monoclinic HfO2 (space group P21/c), S on O's site next to interstitial Cu, charge +2, spin 1/2, on the O site with 3 Hf at a mean 2.08 Å, about C1 symmetry, nucleus: O with 1 Cu at 1.95 Å and 3 Hf at 2.14 to 2.18 Å, 1.95 Å from the atom with the most spin; r2SCAN on HSE06 geometries; ¹⁷O quadrupole coupling constant -3.21 MHz; local spin population from Voronoi analysis 0.091 electrons
monoclinic ZrO2 (space group P21/c), vanadium (V, which isn't a vacancy) on Zr's site, charge -2, spin 3/2, about C1 symmetry, nucleus: O with 3 Zr at 2.10 to 2.23 Å and 1 V at 2.26 Å, 2.26 Å from the atom with the most spin; r2SCAN on HSE06 geometries; ¹⁷O quadrupole coupling constant 0.43 MHz; local spin population from Voronoi analysis 0.033 electrons
alpha-Al2O3 (space group R-3c), Ge on Al's site next to Hf on Al's site, charge -1, spin 1/2, about C3 symmetry, nucleus: O with 2 Al at 1.78 to 1.79 Å and 1 Hf at 2.00 Å, 2.66 Å from the atom with the most spin, mean of 3 alike; r2SCAN on HSE06 geometries; ¹⁷O quadrupole coupling constant -3.48 MHz; local spin population from Voronoi analysis 0.023 electrons
HfZrO4 (space group Pc, No. 7), Sr_Hf–F_O center, polar orthorhombic phase, Hf and Zr in alternate (001) planes, charge 0, spin 1/2, on the O site with 2 Hf and 1 Zr at a mean 2.11 Å, about C1 symmetry, nucleus: O with 2 Hf at 2.05 to 2.13 Å and 1 Zr at 2.17 Å, 2.71 Å from the atom with the most spin; r2SCAN on HSE06 geometries (remark: this charge is never the stable one; the defect's images may have set the spin's place); ¹⁷O quadrupole coupling constant 0.86 MHz; local spin population from Voronoi analysis 0.043 electrons